## zincite (ZnO), In_Zn–V_Zn pair, in its lowest form at each charge
HSE results
remark: not checked against measurements
trace of the relaxation volume tensor for q = -1, E_F at the VBM: 5.7 Å3
ΔV_rel (q = -1, E_F = E_C): 3.1 Å3
strain derivative of the defect formation energy, dE_f/dε, for biaxial tension in the (001) plane, q = -1, E_F at the VBM: -127 meV/%
strain derivative of the defect formation energy under uniaxial tension along [100], charge state -1, Fermi level at the VBM: -36 meV/%

## CuAu-type In0.5Ga0.5As, Sc_Ga, an ordered alloy, in its lowest form at each charge
HSE results
remark: not checked against measurements
relaxation volume ΔV_rel of the 0 charge state: 11.4 Å3
formation energy sensitivity to equibiaxial tensile strain in the (001) plane for the defect with charge 0, ∂E_form/∂ε: -73 meV/%
formation-energy slope versus tensile strain under uniaxial stress along [100] of the tetragonal cell, q = 0: -36 meV/%

## wurtzite GaN (P63mc), Ir on Ga's site, in its lowest form at each charge
DD-r2SCAN results
remark: not checked against measurements
trace of the relaxation volume tensor for q = +2, E_F at the VBM: 5.0 Å3
ΔV_rel (q = +2, E_F = E_C): 17.0 Å3
strain derivative of the defect formation energy, dE_f/dε, for biaxial tension in the (001) plane, q = +2, E_F at the VBM: -175 meV/%
strain derivative of the defect formation energy under uniaxial tension along [100], charge state +2, Fermi level at the VBM: -59 meV/%

## zincblende CdTe (F-43m), V_Cd–H_i pair, in its lowest form at each charge
r²SCAN results
remark: not checked against measurements
trace of the relaxation volume tensor for q = +1, E_F at the VBM: 8.7 Å3
ΔV_rel (q = +1, E_F = E_C): 21.5 Å3
minimum dE_f/dε over defect orientations for biaxial tensile strain in the (001) plane, q = +1, E_F at the VBM: -43 meV/%
maximum dE_f/dε over defect orientations for biaxial tensile strain in the (001) plane, q = +1, E_F at the VBM: 44 meV/%
dE_f/dε for uniaxial stress ∥ [110] (ε > 0 in tension, q = +1, E_F = E_VBM, min. over orientations): -26 meV/%
max. dE_f/dε over orientations (uniaxial stress ∥ [110], tensile ε > 0, q = +1, E_F = E_VBM): 35 meV/%

## zincblende AlAs (F-43m), Te_As–V_Al pair, in its lowest form at each charge
DD-r2SCAN results
remark: not checked against measurements
trace of the relaxation volume tensor for q = -1, E_F at the VBM: 0.3 Å3
ΔV_rel (q = -1, E_F = E_C): 3.2 Å3
minimum dE_f/dε over defect orientations for biaxial tensile strain in the (001) plane, q = -1, E_F at the VBM: -10 meV/%
maximum dE_f/dε over defect orientations for biaxial tensile strain in the (001) plane, q = -1, E_F at the VBM: 3 meV/%
dE_f/dε for uniaxial stress ∥ [110] (ε > 0 in tension, q = -1, E_F = E_VBM, min. over orientations): -27 meV/%
max. dE_f/dε over orientations (uniaxial stress ∥ [110], tensile ε > 0, q = -1, E_F = E_VBM): 16 meV/%

## β-Si3N4, Hf_Si–P_Si pair, in its lowest form at each charge
r²SCAN results
remark: not checked against measurements
trace of the relaxation volume tensor for q = +1, E_F at the VBM: 8.9 Å3
ΔV_rel (q = +1, E_F = E_C): 11.2 Å3
strain derivative of the defect formation energy, dE_f/dε, for biaxial tension in the (001) plane, q = +1, E_F at the VBM: -198 meV/%
dE_f/dε for uniaxial stress ∥ [100] (ε > 0 in tension, q = +1, E_F = E_VBM, min. over orientations): -147 meV/%
max. dE_f/dε over orientations (uniaxial stress ∥ [100], tensile ε > 0, q = +1, E_F = E_VBM): -11 meV/%

## MgO (Fm-3m), Sc_Mg–H_i pair, in its lowest form at each charge
r²SCAN results
remark: not checked against measurements
relaxation volume ΔV_rel of the 0 charge state: 11.2 Å3
formation energy sensitivity to equibiaxial tensile strain in the (001) plane for the defect with charge 0, ∂E_form/∂ε: -162 meV/%
strain derivative of the defect formation energy for uniaxial stress along [110] (tensile strain positive), charge state 0, minimum over defect orientations: -77 meV/%
strain derivative of the defect formation energy for uniaxial stress along [110] (tensile strain positive), charge state 0, maximum over defect orientations: -77 meV/%

## rhombohedral LaAlO3 (R-3c), S_i, in the lowest form on its migration path
GGA-PBEsol results
remark: rough, as the host's stress is far from linear; a rival form or path lies close; not checked against measurements
trace of the relaxation volume tensor for q = +2, E_F at the VBM: 21.0 Å3
ΔV_rel (q = +2, E_F = E_C): 18.7 Å3

## cubic Sc2O3 (Ia-3), Sn_i, in the lowest form on its migration path
HSE results
remark: a rival form or path lies close; not checked against measurements
trace of the relaxation volume tensor for q = +4, E_F at the VBM: 15.7 Å3
ΔV_rel (q = +4, E_F = E_C): 20.9 Å3

## Zr (P6_3/mmc), F–vacancy complex, F next to 5 Zr
r²SCAN results
remark: rough, from a coarse k-mesh
V_rel: -5.0 Å3

## BN (F-43m), C on N's site next to Mg on B's site, in its lowest form at each charge
DD-r2SCAN results
remark: not checked against measurements
relaxation volume ΔV_rel of the 0 charge state: 10.8 Å3
formation energy sensitivity to equibiaxial tensile strain in the (001) plane for the defect with charge 0, ∂E_form/∂ε: -434 meV/%
strain derivative of the defect formation energy for uniaxial stress along [110] (tensile strain positive), charge state 0, minimum over defect orientations: -252 meV/%
strain derivative of the defect formation energy for uniaxial stress along [110] (tensile strain positive), charge state 0, maximum over defect orientations: -186 meV/%

## monoclinic HfO2 (P21/c), Mg on Hf's site next to S on O's site, in its lowest form at each charge
DD-r2SCAN results
remark: not checked against measurements
trace of the relaxation volume tensor for q = -2, E_F at the VBM: 7.9 Å3
ΔV_rel (q = -2, E_F = E_C): 5.4 Å3
strain derivative of the defect formation energy, dE_f/dε, for biaxial tension in the (001) plane, q = -2, E_F at the VBM: -264 meV/%
strain derivative of the defect formation energy under uniaxial tension along [100], charge state -2, Fermi level at the VBM: -108 meV/%

## α-quartz SiO2 (P3_221), B_Si–Li_i pair, in its lowest form at each charge
HSE results
remark: not checked against measurements
relaxation volume ΔV_rel of the 0 charge state: -10.6 Å3
formation energy sensitivity to equibiaxial tensile strain in the (001) plane for the defect with charge 0, ∂E_form/∂ε: 26 meV/%
strain derivative of the defect formation energy for uniaxial stress along [100] (tensile strain positive), charge state 0, minimum over defect orientations: 1 meV/%
strain derivative of the defect formation energy for uniaxial stress along [100] (tensile strain positive), charge state 0, maximum over defect orientations: 18 meV/%

## α-quartz GeO2 (P3121), F on O's site next to Y on Ge's site, in its lowest form at each charge
HSE results
remark: not checked against measurements
trace of the relaxation volume tensor for q = +1, E_F at the VBM: 13.9 Å3
ΔV_rel (q = +1, E_F = E_C): 22.8 Å3

## wurtzite AlN, Ca_Al–Mg_Al pair, in its lowest form at each charge
r²SCAN results
remark: the spin is unsure; not checked against measurements
relaxation volume ΔV_rel of the 0 charge state: 16.7 Å3
formation energy sensitivity to equibiaxial tensile strain in the (001) plane for the defect with charge 0, ∂E_form/∂ε: -393 meV/%
strain derivative of the defect formation energy for uniaxial stress along [100] (tensile strain positive), charge state 0, minimum over defect orientations: -143 meV/%
strain derivative of the defect formation energy for uniaxial stress along [100] (tensile strain positive), charge state 0, maximum over defect orientations: -139 meV/%

## Ta (P4_2/mnm), diffusion of interstitial He, at the highest saddle for diffusion along [001], He next to 5 Ta
r²SCAN results
remark: rough, from a coarse k-mesh
V_rel: 5.5 Å3

## sapphire (Al2O3), Mg_Al–Zn_Al pair, in its lowest form at each charge
r²SCAN results
remark: not checked against measurements
trace of the relaxation volume tensor for q = -1, E_F at the VBM: 8.5 Å3
ΔV_rel (q = -1, E_F = E_C): 0.6 Å3

## zinc-blende GaP (F-43m), Ta on Ga's site, in its lowest form at each charge
DD-r2SCAN results
remark: not checked against measurements
relaxation volume ΔV_rel of the 0 charge state: 7.3 Å3
formation energy sensitivity to equibiaxial tensile strain in the (001) plane for the defect with charge 0, ∂E_form/∂ε: -48 meV/%
strain derivative of the defect formation energy under uniaxial tension along [110], charge state 0: -23 meV/%

## diamond cubic Si (Fd-3m), Bi on Si's site next to interstitial C, in its lowest form at each charge
DD-r2SCAN results
trace of the relaxation volume tensor for q = +1, E_F at the VBM: 24.5 Å3
ΔV_rel (q = +1, E_F = E_C): 21.8 Å3
minimum dE_f/dε over defect orientations for biaxial tensile strain in the (001) plane, q = +1, E_F at the VBM: -277 meV/%
maximum dE_f/dε over defect orientations for biaxial tensile strain in the (001) plane, q = +1, E_F at the VBM: -20 meV/%
dE_f/dε for uniaxial stress ∥ [110] (ε > 0 in tension, q = +1, E_F = E_VBM, min. over orientations): -151 meV/%
max. dE_f/dε over orientations (uniaxial stress ∥ [110], tensile ε > 0, q = +1, E_F = E_VBM): 30 meV/%

## Ru (P63/mmc), interstitial Ar, most stable site, Ar next to 4 Ru
r²SCAN results
remark: rough, from a coarse k-mesh
V_rel: 23.3 Å3

## sinoite (Si2N2O), B_Si–C_N pair, in its lowest form at each charge
HSE results
remark: the pair may not be bound; not checked against measurements
trace of the relaxation volume tensor for q = -2, E_F at the VBM: 1.5 Å3
ΔV_rel (q = -2, E_F = E_C): -17.0 Å3
strain derivative of the defect formation energy, dE_f/dε, for biaxial tension in the (001) plane, q = -2, E_F at the VBM: -17 meV/%
strain derivative of the defect formation energy under uniaxial tension along [100], charge state -2, Fermi level at the VBM: -20 meV/%

## TaSi2 (P6222), Cl trapped at a vacancy of Ta, Cl next to 5 Si and 1 Ta
r²SCAN results
remark: rough, from a coarse k-mesh
V_rel: 8.0 Å3

## RuAl (Pm-3m), P on Al's site near Al on Ru's site
r²SCAN results
relaxation volume V_rel calculated with a supercell of 216 lattice sites: 0.3 Å3
separation between the defect atom and its nearest Ru neighbour: 2.32 Å
Bader charge on the P point-defect atom: -0.35 e

## monoclinic ZrO2 (P2_1/c), C_O–Y_Zr pair, in its lowest form at each charge
r²SCAN results
remark: not checked against measurements
relaxation volume ΔV_rel of the 0 charge state: 10.2 Å3

## zincblende InP, Sb_In, in its lowest form at each charge
HSE results
relaxation volume ΔV_rel of the 0 charge state: 12.1 Å3
formation energy sensitivity to equibiaxial tensile strain in the (001) plane for the defect with charge 0, ∂E_form/∂ε: -49 meV/%
strain derivative of the defect formation energy under uniaxial tension along [110], charge state 0: -24 meV/%

## Ni2Al3 (P-3m1), diffusion of interstitial Br, at rest Br takes a site of Ni and pushes that atom out, at the highest saddle for diffusion within the (001) plane, Br next to 8 Al and 5 Ni
r²SCAN results
remark: rough, from a coarse k-mesh
V_rel: 17.1 Å3

## ordered Hf0.5Zr0.5O2 (Pc), F_O–Sc_Hf pair, an ordered alloy, in its lowest form at each charge
HSE results
remark: not checked against measurements
trace of the relaxation volume tensor for q = -1, E_F at the VBM: 3.0 Å3
ΔV_rel (q = -1, E_F = E_C): 1.2 Å3

## Co (Fm-3m), Ag on Co's site
RPBE results
remark: this method missed its lab check
V_rel: 7.1 Å3
biaxial strain coefficient of the formation energy, (111) plane, tensile strain positive: -122 meV/%
slope of defect formation energy vs. axial tensile strain, uniaxial stress in the [100] direction: -23 meV/%

## α-Ge, C_Ge–N_Ge pair, in its lowest form at each charge
HSE results
trace of the relaxation volume tensor for q = -2, E_F at the VBM: -13.0 Å3
ΔV_rel (q = -2, E_F = E_C): -29.4 Å3
minimum dE_f/dε over defect orientations for biaxial tensile strain in the (001) plane, q = -2, E_F at the VBM: 4 meV/%
maximum dE_f/dε over defect orientations for biaxial tensile strain in the (001) plane, q = -2, E_F at the VBM: 190 meV/%
dE_f/dε for uniaxial stress ∥ [110] (ε > 0 in tension, q = -2, E_F = E_VBM, min. over orientations): -43 meV/%
max. dE_f/dε over orientations (uniaxial stress ∥ [110], tensile ε > 0, q = -2, E_F = E_VBM): 173 meV/%

## Ni3Si (Pm-3m), added Si atom, having taken the site of one Ni, which it pushed off
r²SCAN results
relaxation volume V_rel calculated with a supercell of 216 lattice sites: 21.0 Å3
separation between the defect atom and its nearest Ni neighbour: 2.09 Å
Bader charge on the Si point-defect atom: 0.79 e

## CoSi2 (Fm-3m), diffusion of interstitial P, at rest P takes a site of Co and pushes that atom out, at the highest saddle for diffusion in three dimensions, P next to 3 Si and 3 Co, host Si displaced off the lattice sites
r²SCAN results
remark: rough, from a coarse k-mesh
V_rel: 17.3 Å3

## 4H-SiC (P6_3mc), Ga_Si–F_i pair, in its lowest form at each charge
HSE results
remark: not checked against measurements
relaxation volume ΔV_rel of the 0 charge state: 14.2 Å3
formation energy sensitivity to equibiaxial tensile strain in the (001) plane for the defect with charge 0, ∂E_form/∂ε: -195 meV/%
strain derivative of the defect formation energy for uniaxial stress along [100] (tensile strain positive), charge state 0, minimum over defect orientations: -92 meV/%
strain derivative of the defect formation energy for uniaxial stress along [100] (tensile strain positive), charge state 0, maximum over defect orientations: -70 meV/%